Crystal & System & Functional & Remark & log10 of the surface reaction rate constant in s⁻¹ at 25 °C, from the adsorbed state & log10 of the surface reaction rate constant in s⁻¹ at 250 °C, from the adsorbed state & log10 of the surface reaction rate constant in s⁻¹ at 600 °C, from the adsorbed state \\
\hline
Si$_{0.5}$Ge$_{0.5}$(100) 2×1 with a single Cl bonded to each dimer atom & etch step (*Ge)(*Si)GeCl2 + Cl(g) → (*Si)GeCl3 + *Ge• (Cl• breaking the Ge-Ge back bond; once the site has reacted with 1 Cl2), at a site where one Ge atom starts bonded to Cl at 2.18, Cl at 2.27, Si at 2.44, Ge at 2.53 Å, 1.22 nm² cell & transition-state theory on rev-vdW-DF2//r2SCAN+rVV10 & r2SCAN+rVV10 missed its lab check on barriers; includes the strain of a crowded layer; one random arrangement of the alloy; semilocal DFT tends to lower or remove radicals' barriers; the saddle may be that of another motion & 10.9 & 11.4 & 11.7 \\